Within optB86b-vdW, Ge_{Bi} (site 2 of 2) in tetragonal Ga4Bi3Sb (I4mm, #107) (1 in 12) (remark: doubtful) is found to have a density of states within about 0.4 eV of the Fermi level of 0.350 states/eV per atom. orthorhombic TaTi2NbO8 (Pmmm, #47) was studied in optB86b-vdW, where its density of states within about 0.4 eV of the Fermi level equals 0.555 states/eV per atom, its spin polarisation near the Fermi level equals 28.20 % and its largest spin moment on one atom equals 0.386 μB. A neutral Ge vacancy in A15 V3Ge (Pm-3n) (32-atom cell) was studied in RPBE (remark: doubtful: the average over energy may be far from the value at the Fermi level itself, and can even change the other way), where its density of states within about 0.4 eV of the Fermi level equals 1.259 states/eV per atom. Neutral V_{Se} (site 3 of 8) in trigonal Hf4TiS2Se8 (P3m1, #156) (45-atom cell) was studied in r2SCAN+D3(BJ)-ATM, where its density of states within about 0.4 eV of the Fermi level equals 0.210 states/eV per atom. Within PBE, O_{N} (site 1 of 3) in orthorhombic ordered Zr0.2Ti0.8N (Immm, #71) (10% O) is found to have a density of states within about 0.4 eV of the Fermi level of 0.419 states/eV per atom. Within r2SCAN, neutral V_{Ni} in trigonal CoNi2Al3 (P-3m1, #164) (36-atom cell) is found to have a density of states within about 0.4 eV of the Fermi level of 0.539 states/eV per atom. Zr3Cu3AuPb2 (P-62m) was studied in PBEsol, where its density of states within about 0.4 eV of the Fermi level equals 0.419 states/eV per atom. H_{O} in rutile iridium oxide (1 in 16) was studied in r2SCAN, where its density of states within about 0.4 eV of the Fermi level equals 0.454 states/eV per atom. Within PBEsol, LaPt2Si2 (I4/mmm) is found to have a density of states within about 0.4 eV of the Fermi level of 0.603 states/eV per atom. Within r2SCAN, Ta9Co2S6 (P-62m) is found to have a density of states within about 0.4 eV of the Fermi level of 0.478 states/eV per atom. Neutral V_{In} (site 1 of 2) in trigonal In2GaSb3 (P3m1, #156) (24-atom cell) was studied in r2SCAN, where its density of states within about 0.4 eV of the Fermi level equals 0.359 states/eV per atom. Ta (Im-3m) was studied in LDA, where its density of states within about 0.4 eV of the Fermi level equals 1.250 states/eV per atom. Within rev-vdW-DF2, Sc_{Ti} in trigonal TiPtS2Se2 (P-3m1, #164) (1 in 4) is found to have a density of states within about 0.4 eV of the Fermi level of 0.250 states/eV per atom. Within rSCAN, Mg_{In} in antiperovskite Ti3InC (Pm-3m, #221) (25% Mg) is found to have a density of states within about 0.4 eV of the Fermi level of 0.623 states/eV per atom. orthorhombic MoRuSi2 (Pmm2, #25) was studied in PBE, where its density of states within about 0.4 eV of the Fermi level equals 0.416 states/eV per atom. Within PBE, tetragonal BaCaTiNbO6 (P4mm, #99) is found to have a density of states within about 0.4 eV of the Fermi level of 0.215 states/eV per atom. monoclinic TiV3O8 (P2/m, #10) was studied in r2SCAN+rVV10, where its density of states within about 0.4 eV of the Fermi level equals 0.398 states/eV per atom, its spin polarisation near the Fermi level equals 99.69 % and its largest spin moment on one atom equals 1.283 μB. Hf2ZrSTe5 (Cm) was studied in r2SCAN+D3(BJ), where its density of states within about 0.4 eV of the Fermi level equals 0.201 states/eV per atom. Within LDA, tetragonal Th4CdCu (I422, #97) is found to have a density of states within about 0.4 eV of the Fermi level of 1.229 states/eV per atom. TaMo (Cmmm) was studied in r2SCAN, where its density of states within about 0.4 eV of the Fermi level equals 0.705 states/eV per atom. Neutral C_{N} in rhombohedral Ti4C3N (R-3m, #166) (32-atom cell) was studied in PBEsol, where its density of states within about 0.4 eV of the Fermi level equals 0.196 states/eV per atom. Ti2MnFe (P4/mmm) (under +1.5% of biaxial strain in the (001) plane) was studied in PBEsol, where its density of states within about 0.4 eV of the Fermi level equals 0.759 states/eV per atom, its spin polarisation near the Fermi level equals -34.27 % and its largest spin moment on one atom equals 0.766 μB. Within SCAN, cubic Laves phase ScCo2 is found to have a density of states within about 0.4 eV of the Fermi level of 0.823 states/eV per atom, a spin polarisation near the Fermi level of -43.25 % and a largest spin moment on one atom of 1.425 μB. monoclinic ordered Sn0.25Si0.75 (C2, #5) was studied in PBE, where its density of states within about 0.4 eV of the Fermi level equals 0.212 states/eV per atom. Within PBEsol, B_{C} in tetragonal V2CN (P4/mmm, #123) (25% B) is found to have a density of states within about 0.4 eV of the Fermi level of 0.607 states/eV per atom. Within PBE+D3(BJ), neutral V_{Ta} in trigonal TaMoS3Se (P3m1, #156) (24-atom cell) is found to have a density of states within about 0.4 eV of the Fermi level of 0.203 states/eV per atom. hexagonal Ta3Co3Ge2Si (P-62m, #189) was studied in PBE (remark: doubtful: the average over energy may be far from the value at the Fermi level itself, and can even change the other way), where its density of states within about 0.4 eV of the Fermi level equals 0.739 states/eV per atom. monoclinic In2BAs3 (Cm, #8) was studied in LDA, where its density of states within about 0.4 eV of the Fermi level equals 0.051 states/eV per atom. Within PBE, Mo_{Mn} in tetragonal Mn2Al2PbGe (P4mm, #99) (25% Mo) is found to have a density of states within about 0.4 eV of the Fermi level of 0.434 states/eV per atom, a spin polarisation near the Fermi level of 0.49 %, a net spin moment of the cell of 7.894 μB and a largest spin moment on one atom of 2.848 μB. Within r2SCAN+SOC, orthorhombic TaSi4C5 (Imm2, #44) is found to have a density of states within about 0.4 eV of the Fermi level of 0.189 states/eV per atom. Within PBEsol, neutral V_{N} in trigonal TaNbN (P3m1, #156) (27-atom cell) is found to have a density of states within about 0.4 eV of the Fermi level of 0.484 states/eV per atom. Within PBEsol, Zn_{Pd} in sudburyite (palladium antimonide) (P6_3/mmc, #194) (1 in 16) is found to have a density of states within about 0.4 eV of the Fermi level of 0.453 states/eV per atom.